When the point defect Ta_V in Rh5VMg2B2 (#127) (1 out of 4) is calculated with DFT (PBEsol), the substitution energy is -0.23 eV.
We ran WC on the point defect In_Mg in MgRb3H5 (#140) (1 out of 4) (remark: doubtful: it includes the strain energy of another functional's geometry) and found that its substitution energy is 2.18 eV.
When Be substituting for Al (site 2 of 2) in Ga2Al2As3Sb (P3m1) (1 in 8) is calculated with HSE06 hybrid DFT, the substitution energy is 1.05 eV.
We ran MS-PBEl on the point defect Sn_Al (8-fold site) in Al9Ag2Ca3 (#12) (1 out of 18) (remark: doubtful: it includes the strain energy of another functional's geometry) and found that its substitution energy is -0.04 eV.
When the point defect Si_B in InSrB2O6 (#148) (1 out of 8) is calculated with r2SCAN meta-GGA, the substitution energy is -1.78 eV.
We ran optPBE-vdW on the point defect Li_Cu in Al4CuRh3 (#47) (1 out of 4) (remark: doubtful: it includes the strain energy of another functional's geometry) and found that its substitution energy is -0.15 eV.
When the point defect Sn_Ga in GaZn2Hf2 (#127) (1 out of 6) is calculated with DFT (PBEsol), the substitution energy is 0.26 eV.
When the point defect Se_As in BeK4As2 (#166) (1 out of 8) is calculated with r2SCAN meta-GGA, the substitution energy is -0.46 eV.
We ran MACE-MPA-0 (machine-learned potential) on the point defect Mo_Ni in hexagonal InNi3 (1 out of 18) and found that its substitution energy is 0.73 eV.
When the point defect Ag_Au in AuPd2Pt (#12) (1 out of 9) is calculated with MACE-MPA-0 (machine-learned potential), the substitution energy is -0.06 eV.
When the point defect Se_P in ordered MgSiP0.5As1.5 (#5) (1 out of 4) is calculated with SevenNet-0 (machine-learned potential), the substitution energy is -0.64 eV.
When Au substituting for Sn in Ruddlesden-Popper Ba2SnO4 (I4/mmm) (1 in 5) is calculated with r2SCAN meta-GGA, the substitution energy is 6.23 eV.